Computed values

Formula & Space group & System & Theory & Remark & Result \\
\hline
(101)-oriented Mn3Co4Si surface & I4/mmm & outermost layer half a plane of Mn, subsurface Co, Mn, Co and Si & r²SCAN & - & change in distance of the outermost Mn atoms from the slab midplane on relaxation 0.06 Å \\
TlDySe2 & R-3m & self-trapped hole & r²SCAN+rVV10 & no self-trapped carrier was found & trapping energy E_trap 0.00 eV \\